Simulation summary

| Crystal | Symmetry | Method | Remark | ΔEf [eV per atom] |
|---|---|---|---|---|
| pyrite-type SiP2 | - | MACE-MPA-0 (machine-learned potential) | - | -0.13 |
| FeCoB2 | Amm2 | DFT (PBEsol) | doubtful: it includes the strain energy of another functional's geometry | -0.44 |